monoclinic BaVC [#13] by r2SCAN (remark: the magnetic order is undecided) => maximum atomic magnetic moment μ_max 0.06 μB, spontaneous magnetization 0.00 T, magnitude of the spin polarisation of the Fermi-level density of states 1 %
monoclinic NiAl₂(P₂S₆)S₂ [#12] by r2SCAN+rVV10 => E(trial's own order) − E(lowest order found, collinear or not) 0.0 meV per magnetic atom, energy lowering due to spin noncollinearity with the structure frozen 0.0 meV per magnetic atom, energy gain of noncollinear order over the lowest collinear state 0.0 meV per magnetic atom, energy gain of noncoplanar order over the lowest coplanar or collinear state 0.0 meV per magnetic atom, stabilisation of the most favourable collinear or non-collinear magnetic structure with respect to FM 28 meV per magnetic atom, magnetisation with non-collinear order allowed 0.00 T
monoclinic Li₃Te₂ [#5] by r2SCAN => heat of formation -1.07 eV atom⁻¹
monoclinic MgHfVN₃ [#11], double counting: fixed, bands: pbesol, kelvin: 600 by PBEsol+DMFT at 600 K with a fixed double counting => magnetic-ion contribution to the states at the poorer edge of the DMFT gap (0 if there is no gap or a wide band sets it) 0.00 %
monoclinic Mn₂Te₂Se [#15] by r2SCAN+rVV10 => maximum atomic magnetic moment μ_max 4.24 μB, spontaneous magnetization 0.00 T, E(lowest non-FM order) − E(FM) -107 meV per magnetic atom
tetragonal Ta₂WNi₉ [#139], (116) slab, without spin polarization by r2SCAN => work function Φ 4.98 eV
orthorhombic SrCoO₂ [#29] by r2SCAN => calculated Eg 1.35 eV
hexagonal CoPd₂Pt [#187] by r2SCAN => maximum atomic magnetic moment μ_max 2.29 μB, spontaneous magnetization 0.62 T, magnitude of the spin polarisation of the Fermi-level density of states 67 %, E(lowest non-FM order) − E(FM) 16 meV per magnetic atom
tetragonal Li₂Ba₂Mn₆P₄OSe₂ [#139] by r2SCAN => net spin moment 0.00 μB/atom
Cr3Ge [P4/mmm] by r2SCAN => net spin moment 0.74 μB/atom
Re(NH3)2O(OH)2·2H2O [P-1] by HSE06 => calculated direct gap Eg^dir 0.99 eV
monoclinic GdBi₃O₆ [#15] by r2SCAN+rVV10 => volume per atom 17.3 Å3/atom
tetragonal VPd₂Au [#139] by LDA => shear elastic modulus 89 GPa, elastic modulus (E) 236 GPa
trigonal BaTi₂Se₅ [#164] by r2SCAN+rVV10 => net spin moment 0.00 μB/atom
rock-salt ZnO [Fm-3m] by PBEsol => heat of formation -1.36 eV atom⁻¹; vs measured: ZnO (zincite, P63mc): formation enthalpy = -83.7 kcal/mol, or -1.81 eV/atom (298 K)
orthorhombic La₂ZnNiS₅ [#46] by r2SCAN+rVV10 => net spin moment 0.00 μB/atom
Pb3ZrO5 [P-1] by r2SCAN+rVV10 => heat of formation -2.07 eV atom⁻¹
monoclinic TiWS₄ [#8], without spin polarization by r2SCAN+rVV10 => calculated Eg 0.00 eV
tetragonal V₄O₅ [#87] by HSE06 => calculated direct gap Eg^dir 1.69 eV, mass density 5.24 g/cm^3, decomposition energy (negative if stable) 15 meV atom⁻¹
Lu4TiN5 [I4/m], (310) surface by r2SCAN => surface energy γ 1.30 J/m2
orthorhombic TmB₁₃C [#46] by r2SCAN => volume per atom 7.8 Å3/atom
Sc2GaB2 [P4/mbm] by r2SCAN => mass density 4.54 g/cm^3, decomposition energy (negative if stable) 221 meV atom⁻¹, cohesive energy 5.25 eV atom⁻¹, total DOS at the Fermi energy 0.35 per eV per atom
triclinic V₁₂Cu₃Ga₄AlN₄ [#1], (11̄1) slab by r2SCAN => surface energy γ 2.43 J/m2
TiSO4 [Fmm2] by r2SCAN+U+rVV10 => heat of formation -2.16 eV atom⁻¹